With r2SCAN+rVV10//rev-vdW-DF2, we obtain for the reaction SiI3CH3* → CH3* + SiI3* on Si-terminated ZrSi2(021) (axes c < a < b) (remark: not checked against measurements) a reaction energy (each species adsorbed separately) of -1.31 eV.

With r2SCAN+rVV10//rev-vdW-DF2, we obtain for the splitting of surface-bound HCOOH into surface-bound CHOH and O on the iridium (211) surface already carrying 1.6 ethylcyclopentadienyl ligands per square nanometer (1.82 nm² cell) (remark: not checked against measurements) a reaction energy (each species adsorbed separately) of -0.77 eV.

With optB88-vdW//rev-vdW-DF2, we obtain for the dissociation of adsorbed CH3CH2OH into adsorbed CH2CH2OH and H on CO-precovered Ru(0001) (9.8 CO per nm²) (1.02 nm² cell) (remark: not checked against measurements) a reaction energy (each species adsorbed separately) of 0.20 eV.

With optB88-vdW//rev-vdW-DF2, we obtain for the reaction Zr(N(CH3)2)3(Cp)* → Zr(CH3NCH2)(N(CH3)2)2(Cp)* + H* on Al-terminated D023-ZrAl3(110) (remark: this method puts whole depositions too far uphill) a reaction energy (each species adsorbed separately) of -0.60 eV.

With RPBE//rev-vdW-DF2, we obtain for the reaction CCO* → CO* + C* on Al/Ru-terminated RuAl(110) (remark: not checked against measurements) a reaction energy (each species adsorbed separately) of -1.11 eV.

Calculations on CH3CNHCH2(ads) → CH3CNHCH(ads) + H(ads) on CoSi2(110) with mixed Co/Si termination with r2SCAN+rVV10//rev-vdW-DF2 (remark: not checked against measurements) yield a reaction energy (each species adsorbed separately) of 0.08 eV.

Calculations on the etch step (*Ge)GeF3 + F(g) → *Ge• + GeF4(g) (F• breaking the last Ge-Ge back bond; once the site has reacted with 2 HF) on Ge(110) with one H on each top Ge atom (1.36 nm² cell) with rev-vdW-DF2//r2SCAN+rVV10 (remark: not checked against measurements) yield a reaction energy (from the separated reactants to the separated products) of -3.55 eV, a reaction energy (from the separated reactants to the adsorbed products, before desorption) of -3.79 eV and a desorption energy of the gaseous product of 0.23 eV.

With HSE06-D3(BJ)//r2SCAN+rVV10, we obtain for the etch step H(g) → H (on the site's own Si), with none of the surface's bonds parted (the first reaction of H• near the Si-Si chain bond of (*Si)(*SiF)2SiF) on F-terminated Si(110) (one F per surface Si atom) (1.25 nm² cell) (remark: not checked against measurements) a reaction energy (from the separated reactants to the product) of -0.50 eV.